| formula | symmetry | system | theory | remark | result |
|---|---|---|---|---|---|
| MoVSe2Te2 | P-6m2 | Sb-for-vanadium substitution, 1-in-4 replacement | rev-vdW-DF2 | - | density of states within about 0.4 eV of the Fermi level 0.471 states/eV per atom; spin polarisation near the Fermi level 4.90 %; net spin moment of the cell 2.79 μB; largest spin moment on one atom 0.991 μB |
| Au5Ag | Amm2 | neutral vacant Au site (site 2 of 5), 36-atom supercell | HSE06 | - | density of states within about 0.4 eV of the Fermi level 0.261 states/eV per atom |
| Sn2SSe2Te | Imm2 | Sb-for-Sn substitution (next to 1 S, 3 Se and 2 Te), 1-in-12 replacement | r2SCAN | - | density of states within about 0.4 eV of the Fermi level 0.173 states/eV per atom |
| Mg4Ag5Bi | P4/mmm | Pb substituting for Bi, 1 in 4 | vdW-DF-cx | doubtful | density of states within about 0.4 eV of the Fermi level 0.276 states/eV per atom |
| TaSi2C3 | Cm | neutral C-on-Si antisite defect (site 4 of 4), 36-atom supercell | PBEsol | - | density of states within about 0.4 eV of the Fermi level 0.254 states/eV per atom |
| Gd2Ir2O7 | Fd-3m | - | r2SCAN | - | density of states within about 0.4 eV of the Fermi level 0.331 states/eV per atom; spin polarisation near the Fermi level -27.47 %; largest spin moment on one atom 6.908 μB |
| FeSi (iron monosilicide) | Pm-3m | - | HSE06 | - | density of states within about 0.4 eV of the Fermi level 0.069 states/eV per atom |
| BaIn3Bi2 | C2/m | - | rev-vdW-DF2 | - | density of states within about 0.4 eV of the Fermi level 0.434 states/eV per atom |
| SrMnAsO6 | P312 | - | PBEsol | - | density of states within about 0.4 eV of the Fermi level 0.308 states/eV per atom; spin polarisation near the Fermi level 99.62 %; largest spin moment on one atom 1.855 μB |
| In4Ga3AlSe8 | P-42m | Hg-for-In substitution, 1-in-8 replacement | PBEsol | - | density of states within about 0.4 eV of the Fermi level 0.198 states/eV per atom |
| Hf6RhSn2 | P-62m | neutral Sn-on-Hf antisite defect (13-fold site), 27-atom supercell | PBEsol | - | density of states within about 0.4 eV of the Fermi level 0.766 states/eV per atom |
| Zr2PdNi3Al2 | P3m1 | - | sX-LDA | - | density of states within about 0.4 eV of the Fermi level 0.589 states/eV per atom |
| Hf2S | P63/mmc | - | r2SCAN | - | density of states within about 0.4 eV of the Fermi level 0.428 states/eV per atom |
| Nb2W2Se7Te | P1 | As-for-Se substitution (site 3 of 7), 1-in-14 replacement | optB88-vdW | - | density of states within about 0.4 eV of the Fermi level 0.527 states/eV per atom |
| Mg2Y3Al | P-3m1 | Au-for-Mg substitution, 1-in-12 replacement | PBEsol | - | density of states within about 0.4 eV of the Fermi level 0.855 states/eV per atom |
| TaRe3S4Te4 | R3m | Sb-for-Te substitution (next to 3 Re), 1-in-16 replacement | BEEF-vdW | - | density of states within about 0.4 eV of the Fermi level 0.430 states/eV per atom |
| RhSb3Se4S4 | C2/m | - | rMS-RPBEl | - | density of states within about 0.4 eV of the Fermi level 0.381 states/eV per atom |
| Sc2TiB6 | P-31m | Zr-for-Sc substitution, 1-in-12 replacement | PBEsol | - | density of states within about 0.4 eV of the Fermi level 0.256 states/eV per atom |
| Co2ZrSi2 | I4/mmm | In-for-Co substitution, 25% In-doped | HSEsol | - | density of states within about 0.4 eV of the Fermi level 0.316 states/eV per atom |
| La2Ag3CuSn4 | P-4m2 | neutral vacant Sn site (site 2 of 3), 30-atom supercell | PBEsol | - | density of states within about 0.4 eV of the Fermi level 0.450 states/eV per atom |
| MoAl5 | R-3c | Ag-for-Mo substitution, 12.5% Ag-doped | LDA | - | density of states within about 0.4 eV of the Fermi level 0.320 states/eV per atom |
| La2PdAs2 | P6_3/mmc | Pt-for-Pd substitution, 1-in-6 replacement | HSE06 | - | density of states within about 0.4 eV of the Fermi level 0.148 states/eV per atom |
| Ge5Si7C4 | P1 | - | LDA | - | density of states within about 0.4 eV of the Fermi level 0.122 states/eV per atom |
| Ti2TaMoSi4 | Pmm2 | - | r2SCAN | - | density of states within about 0.4 eV of the Fermi level 0.483 states/eV per atom |